| compound | space group | case | method | remark | result |
|---|---|---|---|---|---|
| hexagonal TiSn | P6_3/mmc | - | HISS | - | density of states within about 0.2 eV of the Fermi energy 0.235 states/eV per atom; mean carrier speed at the Fermi energy 5.542 10⁵ m/s |
| tetragonal Al5Ni | P4/mmm | - | PET-OMat-S (machine-learned potential) | - | bulk elastic modulus 91 GPa |
| orthorhombic CaGa2S2Se2 | Cccm | - | SevenNet-l3i5 (machine-learned potential) | - | G_VRH 19.04 GPa; polycrystalline Young's modulus (Hill) 48.07 GPa; isotropic Poisson ratio (VRH) 0.263; polycrystalline longitudinal sound velocity 3.894 km s⁻¹; polycrystalline shear wave velocity 2.209 km s⁻¹; Θ_D (elastic) 252.1 K |
| orthorhombic La2Sc3P4As | Imm2 | +2.4% (010) biaxial strain | DFT-r2SCAN | - | calculated E_gap 0.0 eV |
| hexagonal MnIn | P6/mmm | - | DFT-PBEsol | - | density of states within about 0.2 eV of the Fermi energy 1.046 states/eV per atom; spin polarization around the Fermi energy -51.24 %; largest local magnetic moment (spin contribution) 2.851 μ_B |
| orthorhombic TiRu5 | Amm2 | - | DFT-PBEsol | - | density of states within about 0.4 eV of the Fermi energy 1.098 states/eV per atom; maximum phonon frequency at Γ (simulation cell) 266.8 cm⁻¹ |
| tetragonal CuAgCdGeTe4 | I-4 | - | DFT-r2SCAN | - | density 5.924 g cm⁻³; mean nearest-neighbour (NN) spacing 2.636 Å; lattice parameter along the a axis 6.310 Å; length of lattice vector c 12.20 Å; avg. distance from Cu to its 4 NNs 2.563 Å; avg. distance from Ag to its 4 NNs 2.765 Å |
| BaAlF6 | Fm-3m | - | DFT (LDA) | without LO-TO splitting | highest optical phonon frequency at Γ 625 cm⁻¹ |
| trigonal GaAl2Sb3 | P3m1 | pressure: 8 GPa | SCAN+rVV10 | - | volume 26 Å³ per atom |
| tetragonal Co4NbV3 | I4/mmm | - | SOGGA | - | density of states within about 0.4 eV of the Fermi energy 1.171 states/eV per atom; ΔE_mix vs. P4/mmm CoV and P4/mmm CoNb 30.96 meV per atom |
| cubic LiHfRhPb | F-43m | - | BLYP | - | elastic stiffness constant C44 52.50 GPa; isotropic Poisson ratio (VRH) 0.334; polycrystalline longitudinal sound velocity 3.691 km s⁻¹; polycrystalline shear wave velocity 1.841 km s⁻¹; Θ_D (elastic) 233.4 K |
| tetragonal K2ScCl5 | P4/mmm | - | DFT-r2SCAN | without LO-TO splitting | highest optical phonon frequency at Γ 344 cm⁻¹ |